formula  space group  case  theory  remark  result
hexagonal manganese boride (MnB2)  P6/mmm, no. 191  neutral vacant manganese site (Va_Mn), 24-atom supercell, B-rich conditions  r2SCAN+rVV10  doubtful: it includes the strain energy of another functional's geometry  defect formation energy 0.49 eV
orthorhombic titanium vanadium silicide (TiVSi4)  F222, no. 22  (110) facet, thickness t = 6.0 Å  AM05  -  calculated energy band gap 0.00 eV
rhombohedral WS2  -  atomically thin sheet, 3-layer stack  PBE+D3(BJ)  -  mean nearest-neighbour (NN) spacing 2.408 angstrom; thickness excluding van der Waals radii 15.28 angstrom; average interlayer spacing 6.063 angstrom
D022 VAl3  -  -  vdW-DF  doubtful  density of states within about 0.2 eV of the Fermi energy 0.190 states/eV per atom